Computed values

Mg₂CdZnSe₃S (Cm, No. 8) | vdW-DF3-opt1 | energy of mixing from Mg2CdZnSe4 and Mg2CdZnS4 in the Cm structure: -7.849 meV/atom
Mg₂CdZnSeS₃ (Cm, No. 8) | HSE06 (remark: doubtful: it includes the strain energy of another functional's geometry) | energy of mixing from Mg2CdZnSe4 and Mg2CdZnS4 in the Cm structure: 4.556 meV/atom